First-principles data

compound & space group & case & method & remark & result \\
\hline
tetragonal GeO₂ & - & Cl_O-V_O, in the lowest form on its migration path & r²SCAN & the pair may not be bound; a rival form or path lies close; not checked against measurements & relaxation volume (charge +3, Fermi level at the valence band top) 16.2 Å³; relaxation volume (charge +3, Fermi level at the conduction band bottom) 40.9 Å³ \\
zinc-blende ZnSe & F4̄3m & V_Zn defect, in its lowest form at each charge & r²SCAN & not checked against measurements & relaxation volume (charge -2, Fermi level at the valence band top) -12.8 Å³; relaxation volume (charge -2, Fermi level at the conduction band bottom) -33.8 Å³; slope of the formation energy with tensile biaxial strain in the (001) plane (charge -2, Fermi level at the valence band top) 43 meV/%; slope of the formation energy with tensile strain under uniaxial stress along [110] (charge -2, Fermi level at the valence band top) 22 meV/% \\
α-Al2O3 & R-3c & Zn on Al's site next to Zn on Al's site, in its lowest form at each charge & HSE06 & the spin is unsure; not checked against measurements & relaxation volume (charge +1, Fermi level at the valence band top) 9.0 Å³; relaxation volume (charge +1, Fermi level at the conduction band bottom) 17.2 Å³ \\
diamond cubic Si & Fd-3m & Se on Si's site next to a vacancy of Si, in its lowest form at each charge & DD-r2SCAN & - & relaxation volume (charge -1, Fermi level at the valence band top) -13.8 Å³; relaxation volume (charge -1, Fermi level at the conduction band bottom) -11.1 Å³; slope of the formation energy with tensile biaxial strain in the (001) plane (charge -1, Fermi level at the valence band top, minimum over orientations) 79 meV/%; slope of the formation energy with tensile biaxial strain in the (001) plane (charge -1, Fermi level at the valence band top, maximum over orientations) 165 meV/%; slope of the formation energy with tensile strain under uniaxial stress along [110] (charge -1, Fermi level at the valence band top, minimum over orientations) 14 meV/%; slope of the formation energy with tensile strain under uniaxial stress along [110] (charge -1, Fermi level at the valence band top, maximum over orientations) 141 meV/% \\
zinc-blende GaP & - & Pd_Ga defect, in its lowest form at each charge & r²SCAN & the spin is unsure; not checked against measurements & relaxation volume (charge 0) -0.6 Å³; slope of the formation energy with tensile biaxial strain in the (001) plane (charge 0) 4 meV/%; slope of the formation energy with tensile strain under uniaxial stress along [110] (charge 0) 2 meV/% \\
cubic BAs & F4̄3m & Si_B-V_B, in its lowest form at each charge & HSE06 & not checked against measurements & relaxation volume (charge -2, Fermi level at the valence band top) 11.0 Å³; relaxation volume (charge -2, Fermi level at the conduction band bottom) 13.2 Å³; slope of the formation energy with tensile biaxial strain in the (001) plane (charge -2, Fermi level at the valence band top, minimum over orientations) -155 meV/%; slope of the formation energy with tensile biaxial strain in the (001) plane (charge -2, Fermi level at the valence band top, maximum over orientations) -147 meV/%; slope of the formation energy with tensile strain under uniaxial stress along [110] (charge -2, Fermi level at the valence band top, minimum over orientations) -84 meV/%; slope of the formation energy with tensile strain under uniaxial stress along [110] (charge -2, Fermi level at the valence band top, maximum over orientations) -63 meV/% \\
hafnon (HfSiO₄) & - & Beᵢ defect, in the lowest form on its migration path & HSE06 & not checked against measurements & relaxation volume (charge +2, Fermi level at the valence band top) 3.8 Å³; relaxation volume (charge +2, Fermi level at the conduction band bottom) 11.7 Å³ \\
Nb₂N & P3̄1m & migration of the fluorine interstitial, at the highest saddle for diffusion within the (001) plane, F next to 4 Nb and 2 N & r²SCAN & rough, from a coarse k-mesh & relaxation volume 7.9 Å³ \\
monoclinic Ga₂O₃ & - & In_Ga-Oᵢ, in its lowest form at each charge & r²SCAN & the pair may not be bound; not checked against measurements & relaxation volume (charge +1, Fermi level at the valence band top) 16.0 Å³; relaxation volume (charge +1, Fermi level at the conduction band bottom) 23.2 Å³ \\
α-quartz SiO₂ & - & C_O-Zr_Si, in its lowest form at each charge & DD-r2SCAN & depends on the cell's size; not checked against measurements & relaxation volume (charge +2, Fermi level at the valence band top) 5.0 Å³; relaxation volume (charge +2, Fermi level at the conduction band bottom) 46.4 Å³; slope of the formation energy with tensile biaxial strain in the (001) plane (charge +2, Fermi level at the valence band top) -65 meV/%; slope of the formation energy with tensile strain under uniaxial stress along [100] (charge +2, Fermi level at the valence band top, minimum over orientations) -154 meV/%; slope of the formation energy with tensile strain under uniaxial stress along [100] (charge +2, Fermi level at the valence band top, maximum over orientations) 68 meV/% \\
wurtzite AlN & - & Hf_Al-Si_Al, in its lowest form at each charge & HSE06 & not checked against measurements & relaxation volume (charge -1, Fermi level at the valence band top) 12.2 Å³; relaxation volume (charge -1, Fermi level at the conduction band bottom) 5.2 Å³; slope of the formation energy with tensile biaxial strain in the (001) plane (charge -1, Fermi level at the valence band top) -291 meV/%; slope of the formation energy with tensile strain under uniaxial stress along [100] (charge -1, Fermi level at the valence band top, minimum over orientations) -111 meV/%; slope of the formation energy with tensile strain under uniaxial stress along [100] (charge -1, Fermi level at the valence band top, maximum over orientations) -99 meV/% \\
monoclinic HfO₂ & - & Ba_Hf-N_O, in its lowest form at each charge & DD-r2SCAN & not checked against measurements & relaxation volume (charge +2, Fermi level at the valence band top) 14.6 Å³; relaxation volume (charge +2, Fermi level at the conduction band bottom) 17.1 Å³ \\